Simulation summary

Br5 I3 O2 W2 [P1, #1] by DFT (r2SCAN) (remark: doubtful: it includes the strain energy of another functional's geometry) => mixing enthalpy with respect to I4 WOBr4 and I4 WOI4 2.599 meV/atom
W2O2I5Br3 [P1] by DFT (r2SCAN) (remark: doubtful: it includes the strain energy of another functional's geometry) => mixing enthalpy with respect to I4 WOBr4 and I4 WOI4 2.744 meV/atom